[r2SCAN + transition-state theory] O interstitial in amorphous InGaZnO₄ (cooling rate 270 K/ps), mean of the values at the individual sites (remark: a learned potential made the glass; not checked against measurements; it may sooner change its charge at most sites; a lower hop is often missed): lg of the lowest-barrier O-O bond exchange rate to another O pair in s⁻¹, charge 0, at 100 °C = -0.2, lg of the lowest-barrier O-O bond exchange rate to another O pair in s⁻¹, charge 0, at 250 °C = 3.6, lg of the lowest-barrier O-O bond exchange rate to another O pair in s⁻¹, charge 0, at 400 °C = 5.7
[HSE06 + transition-state theory with r2SCAN prefactors] Cl on O's site in amorphous In-Zn oxide (In:Zn = 5:1), mean over sites (remark: a learned potential made the glass; not checked against measurements; a lower hop is often missed; one hop doesn't show how mobile it is): log₁₀ of the minimum-barrier Cl site-to-site hop rate (per s), charge +1, at 100 °C = -13.8, log₁₀ of the minimum-barrier Cl site-to-site hop rate (per s), charge +1, at 250 °C = -6.1, log₁₀ of the minimum-barrier Cl site-to-site hop rate (per s), charge +1, at 400 °C = -1.8
[DD-PBE0 + transition-state theory with r2SCAN prefactors] interstitial H in amorphous In-Si oxide (In:Si = 14:1), mean over sites (remark: a learned potential made the glass; not checked against measurements): log10(k/s⁻¹) for the lowest-barrier proton transfer between O atoms at 100 °C, q = +1 = 5.8, log10(k/s⁻¹) for the lowest-barrier proton transfer between O atoms at 250 °C, q = +1 = 7.8, log10(k/s⁻¹) for the lowest-barrier proton transfer between O atoms at 400 °C, q = +1 = 9.0
[HISS + transition-state theory with r2SCAN prefactors] chlorine substituting for oxygen in amorphous gallium zinc oxide with Ga:Zn = 1:2, mean of the values at the individual sites (remark: a learned potential made the glass; not checked against measurements; a lower hop is often missed; one hop doesn't show how mobile it is): log₁₀ of the minimum-barrier Cl site-to-site hop rate (per s), charge +1, at 100 °C = -14.2, log₁₀ of the minimum-barrier Cl site-to-site hop rate (per s), charge +1, at 250 °C = -6.3, log₁₀ of the minimum-barrier Cl site-to-site hop rate (per s), charge +1, at 400 °C = -1.9
[DD-PBE0 + transition-state theory with r2SCAN prefactors] interstitial H in amorphous In-Ge oxide (In:Ge = 5:1), mean over sites (remark: a learned potential made the glass; not checked against measurements; only 5 of 18 sites gave a value; in r2SCAN it would probably ionise first at some sites): log10 hopping rate [s⁻¹], metal-bound H to OH, lowest-Ea hop, charge state -1, 100 °C = 4.7, log10 hopping rate [s⁻¹], metal-bound H to OH, lowest-Ea hop, charge state -1, 250 °C = 6.9, log10 hopping rate [s⁻¹], metal-bound H to OH, lowest-Ea hop, charge state -1, 400 °C = 8.2
[HSE06 + transition-state theory with r2SCAN prefactors] interstitial N₂ molecule in In₂O₃ (amorphous), mean across sites adjacent to voids (remark: a learned potential made the glass; not checked against measurements; a lower hop is often missed; one hop doesn't show how mobile it is): log10 of the per-second rate of N₂ relocation over the lowest barrier, 0 charge state, 100 °C = -7.2, log10 of the per-second rate of N₂ relocation over the lowest barrier, 0 charge state, 250 °C = -1.6, log10 of the per-second rate of N₂ relocation over the lowest barrier, 0 charge state, 400 °C = 1.5
[HSE06 (relaxed in HSE06) + transition-state theory with r2SCAN prefactors] an O vacancy holding one H in amorphous In-Ga-Zn oxide (In:Ga:Zn = 4:2:3), mean over sites (remark: a learned potential made the glass; not checked against measurements; in r2SCAN it would probably ionise first at some sites): log10 of the hop rate (s⁻¹) for the lowest-barrier H jump between metal atoms, charge state +1, 100 °C = -9.6, log10 of the hop rate (s⁻¹) for the lowest-barrier H jump between metal atoms, charge state +1, 250 °C = -3.0, log10 of the hop rate (s⁻¹) for the lowest-barrier H jump between metal atoms, charge state +1, 400 °C = 0.6
[HSE06 (relaxed in HSE06) + transition-state theory with r2SCAN prefactors] H interstitial in 1:1:1 (In:Ga:Mg) amorphous In-Ga-Mg oxide, mean of the values at the individual sites (remark: a learned potential made the glass; not checked against measurements): log10(k/s⁻¹) for the lowest-barrier proton transfer between O atoms at 100 °C, q = +1 = 4.3, log10(k/s⁻¹) for the lowest-barrier proton transfer between O atoms at 250 °C, q = +1 = 6.8, log10(k/s⁻¹) for the lowest-barrier proton transfer between O atoms at 400 °C, q = +1 = 8.2